DFT results

Ga16Ge8OS7 in P1, spin-paired calculation / r²SCANh / energy of formation -0.41 eV/atom
Fe5Pt6Ge in Immm / r2SCAN / energy of formation -0.33 eV/atom
normal spinel MnGa2O4 / r²SCAN+U / energy of formation -2.17 eV/atom
SrGeN2 in P21/c / r²SCAN+rVV10 / energy of formation -0.77 eV/atom
paraelectric SbSI in Pnma / r²SCAN+rVV10 / energy of formation -0.38 eV/atom; vs observed: SbSI (phase not stated): formation enthalpy -25.4 kcal/mol (vapour pressure measurement)
Rb24BaCd7I40 in I-4m2 / HSEsol / energy of formation -1.35 eV/atom
Zr2GeTe in P63/mmc / r2SCAN / energy of formation -1.01 eV/atom
NiFeV4O12 in C2 / r²SCAN+U / energy of formation -2.15 eV/atom